Simulation summary

ordered Sr0.25Ba0.75Au (space group P3m1, No. 156), fixed SrCa3Au4 cell; LAK; DOS within ~0.2 eV of EF: 0.586 states/eV per atom
Ga2Se3 (gallium sesquiselenide) (space group P6_1, No. 169), biaxially strained by +1% in the (10-10) plane; PET-OMat-S (machine-learned potential); strain-induced change in total energy: 1.059 meV atom⁻¹; mean in-plane stress σ∥ (positive = tensile): 0.625 GPa
C4H12Si (space group Pnma); r²SCAN+D3(BJ); average volume per atom: 9.2 Å^3/atom
HgInTeI (space group P3m1, No. 156), biaxially strained by -1.6% in the (0001) plane; r²SCAN+D3(BJ); strain-induced change in total energy: 2.930 meV atom⁻¹; mean in-plane stress σ∥ (positive = tensile): -0.814 GPa
CrAl (space group Fd-3m); mBEEF; average volume per atom: 13.7 Å^3/atom
KPN2 (space group Fd-3m, No. 227); PET-MAD-S 1.6+D3(BJ) (machine-learned potential); lowest q = 0 optical phonon frequency ν_opt (minus sign if imaginary): -200.7 1/cm
Sr2Pd4As3Pb (space group P-4m2, No. 115), biaxially strained by -0.75% in the (110) plane; r2SCAN (remark: doubtful); strain-induced change in total energy: 0.832 meV atom⁻¹
C6H10INPbS2 (space group P-1, No. 2); HSE06+D3; average volume per atom: 12.8 Å^3/atom
Cd3Zn4Te7 (space group Cm, No. 8); HSE06; calculated direct gap Eg,dir: 1.813 eV; Voigt–Reuss–Hill shear modulus: 19.54 GPa; Young's modulus E in the Hill approximation: 51.02 GPa; ν (Hill average): 0.305; polycrystalline P-wave velocity: 3.529 km s⁻¹; vt (polycrystal): 1.867 km s⁻¹
Au2Cu3NiIn2 (space group Amm2, No. 38); HSE06 (remark: doubtful: it includes the strain energy of another functional's geometry); formation enthalpy: -0.08 eV/atom
Cu3AgTiTe4 (space group I222, No. 23), biaxially strained by -2.4% in the (001) plane; r2SCAN; average volume per atom: 24.4 Å^3/atom
TaOsAgO6 (space group P312), +2% biaxial strain in the (0001) plane, other dimensions held; OFR2; DOS within ~0.2 eV of EF: 0.357 states/eV per atom; spin polarisation of the electronic states near the Fermi level: 64.88 %; max. atomic spin moment ms: 1.360 Bohr magnetons